Simulation summary

formula, case, method, remark, activation energy of non-dissociative desorption at 250 °C (Arrhenius) [eV], log10 of the rate coefficient for molecular desorption in s⁻¹ at 150 °C, log10 of the rate coefficient for molecular desorption in s⁻¹ at 250 °C, log10 of the rate coefficient for molecular desorption in s⁻¹ at 350 °C
amorphous SiO2 surface with an OH density of 4.1 nm⁻², "bis(cyclopentadienyl)ruthenium adsorbed on a full inhibitor layer of acetic acid (bound by AcOH + OH* → C2H3O2* + H2O; 3.4 per nm²), 1.45 nm² of surface per supercell", transition-state theory on ωB97M-V//r2SCAN+rVV10, not checked against measurements; one patch of a glass that a learned potential made; the slab has a lower form; with estimated vibrations, 0.64, 8.7, 10.1, 11.1